[r2SCAN+U shifted to the HSE06 gap] CrO [Cccm]: onset of direct absorption at 1 per μm = 3.28 eV, calculated onset above band gap = 0.43 eV, onset of direct absorption at 10 per μm = 3.49 eV, direct absorption at 589 nm = 0.00 per μm, efficiency of an ideal solar cell 0.5 μm thick by direct absorption = 2.2 %
[r2SCAN+rVV10 shifted to the HSE06 gap] C20H17NO2 [P1]: onset of direct absorption at 1 per μm = 3.32 eV, calculated onset above band gap = 0.04 eV, onset of direct absorption at 10 per μm = 3.34 eV, direct absorption at 589 nm = 0.00 per μm, efficiency of an ideal solar cell 0.5 μm thick by direct absorption = 2.1 %
[r2SCAN+rVV10 shifted to the HSE06 gap] C17H15BrOS [P2_1]: onset of direct absorption at 1 per μm = 3.40 eV, calculated onset above band gap = 0.09 eV, onset of direct absorption at 10 per μm = 3.42 eV, direct absorption at 589 nm = 0.00 per μm, efficiency of an ideal solar cell 0.5 μm thick by direct absorption = 1.3 %
[r2SCAN+rVV10 shifted to the HSE06 gap] C4H12O10Sr [P-1]: onset of direct absorption at 1 per μm = 6.36 eV, calculated onset above band gap = 0.22 eV, onset of direct absorption at 10 per μm = 6.40 eV, direct absorption at 589 nm = 0.00 per μm, efficiency of an ideal solar cell 0.5 μm thick by direct absorption = 0.0 %
[r2SCAN+rVV10 shifted to the HSE06 gap] C15H17NO2 [P-1]: onset of direct absorption at 1 per μm = 4.28 eV, calculated onset above band gap = 0.00 eV, onset of direct absorption at 10 per μm = 4.28 eV, direct absorption at 589 nm = 0.00 per μm, efficiency of an ideal solar cell 0.5 μm thick by direct absorption = 0.0 %
[r2SCAN+rVV10 shifted to the HSE06 gap] ScLi3Br6 [C2]: onset of direct absorption at 1 per μm = 4.66 eV, calculated onset above band gap = 0.13 eV, onset of direct absorption at 10 per μm = 4.75 eV, direct absorption at 589 nm = 0.00 per μm, efficiency of an ideal solar cell 0.5 μm thick by direct absorption = 0.0 %
[r2SCAN shifted to the HSE06 gap] La2O2(CO3) [C2/c]: onset of direct absorption at 1 per μm = 6.02 eV, calculated onset above band gap = 0.55 eV, onset of direct absorption at 10 per μm = 6.53 eV, direct absorption at 589 nm = 0.00 per μm, efficiency of an ideal solar cell 0.5 μm thick by direct absorption = 0.0 %
[r2SCAN shifted to the HSE06 gap] BiB3F12 [P6_3/m]: onset of direct absorption at 1 per μm = 8.16 eV, calculated onset above band gap = 0.21 eV, onset of direct absorption at 10 per μm = 8.24 eV, direct absorption at 589 nm = 0.00 per μm, efficiency of an ideal solar cell 0.5 μm thick by direct absorption = 0.0 %
[r2SCAN shifted to the HSE06 gap] Ba7Pd(BO3)6 [R-3]: onset of direct absorption at 1 per μm = 3.02 eV, calculated onset above band gap = 0.01 eV, onset of direct absorption at 10 per μm = 3.02 eV, direct absorption at 589 nm = 0.00 per μm, efficiency of an ideal solar cell 0.5 μm thick by direct absorption = 4.2 %
[r2SCAN shifted to the HSE06 gap] GaFrO2 [Ima2]: onset of direct absorption at 1 per μm = 4.70 eV, calculated onset above band gap = 0.18 eV, onset of direct absorption at 10 per μm = 5.47 eV, direct absorption at 589 nm = 0.00 per μm, efficiency of an ideal solar cell 0.5 μm thick by direct absorption = 0.0 %
[r2SCAN+rVV10 shifted to the HSE06 gap] C10H12N2O10Zn2 [P2_1/c]: onset of direct absorption at 1 per μm = 4.62 eV, calculated onset above band gap = 0.17 eV, onset of direct absorption at 10 per μm = 5.53 eV, direct absorption at 589 nm = 0.00 per μm, efficiency of an ideal solar cell 0.5 μm thick by direct absorption = 0.0 %
[r2SCAN shifted to the HSE06 gap] GaPtF6 [P-1]: onset of direct absorption at 1 per μm = 3.21 eV, calculated onset above band gap = 0.05 eV, onset of direct absorption at 10 per μm = 4.30 eV, direct absorption at 589 nm = 0.00 per μm, efficiency of an ideal solar cell 0.5 μm thick by direct absorption = 2.5 %
[r2SCAN shifted to the HSE06 gap] Na2Cm2Ti3O10 [I4/mmm]: onset of direct absorption at 1 per μm = 4.07 eV, calculated onset above band gap = 0.55 eV, onset of direct absorption at 10 per μm = 4.79 eV, direct absorption at 589 nm = 0.00 per μm, efficiency of an ideal solar cell 0.5 μm thick by direct absorption = 0.2 %
[r2SCAN+rVV10 shifted to the HSE06 gap] K2HgPaI6 [R3]: onset of direct absorption at 1 per μm = 4.22 eV, calculated onset above band gap = 1.12 eV, onset of direct absorption at 10 per μm = 4.29 eV, direct absorption at 589 nm = 0.00 per μm, efficiency of an ideal solar cell 0.5 μm thick by direct absorption = 0.1 %
[r2SCAN+rVV10 shifted to the HSE06 gap] PbCs2Br3F [Immm]: onset of direct absorption at 1 per μm = 3.26 eV, calculated onset above band gap = 0.00 eV, onset of direct absorption at 10 per μm = 3.95 eV, direct absorption at 589 nm = 0.00 per μm, efficiency of an ideal solar cell 0.5 μm thick by direct absorption = 2.5 %
[r2SCAN+rVV10 shifted to the HSE06 gap] Ga2HgSrCl8 [R-3]: onset of direct absorption at 1 per μm = 3.67 eV, calculated onset above band gap = 0.29 eV, onset of direct absorption at 10 per μm = 5.38 eV, direct absorption at 589 nm = 0.00 per μm, efficiency of an ideal solar cell 0.5 μm thick by direct absorption = 0.5 %